First-principles data

Within r²SCAN+rVV10, hexanethiol adsorbed on a-SiO2 with a surface OH coverage of 4.1 per nm² (1.45 nm² surface unit cell) (remark: not checked against measurements; one patch of a glass that a learned potential made; the slab has a lower form) is found to have a molecular adsorption energy (negative if bound) of -1.04 eV. Mo(CO)6 adsorbed on a full inhibitor layer of trichloro(propyl)silane (bound by Si(nPr)Cl3 + H* → SiC3H7Cl2* + HCl; 2.6 per nm²), less one molecule per cell, on amorphous Si3N4 with 4.3 NH2 and 4.3 NH per nm² (1.16 nm² cell) was studied in ωB97M-V//r²SCAN+rVV10 (remark: not checked against measurements; one patch of a glass that a learned potential made; the slab has a lower form), where its molecular adsorption energy (negative if bound) equals -0.57 eV. (2,4-dimethylpentadienyl)(ethylcyclopentadienyl)ruthenium adsorbed on a full inhibitor layer of bis(dimethylamino)dimethylsilane (bound by SiMe2(NMe2)2 → SiC6H17N2* + ½ H2; 1.9 per nm²), less one molecule per cell, on clean Ru(0001) (1.57 nm² surface unit cell) was studied in r²SCAN+rVV10 (remark: not checked against measurements), where its molecular adsorption energy (negative if bound) equals -1.38 eV. Within r²SCAN+rVV10, bis(acetylacetonato)dioxomolybdenum adsorbed on a full inhibitor layer of aniline (bound by aniline → C6H6N* + ½ H2; 2.0 per nm²), less one molecule per cell, on clean W(110) (1.48 nm² surface unit cell) (remark: not checked against measurements) is found to have a molecular adsorption energy (negative if bound) of -5.96 eV.